Computed values

[PET-OMat-S (machine-learned potential)] Ca2Cu2Cr2TeS5 in Pm: V/N = 19.5 A^3/atom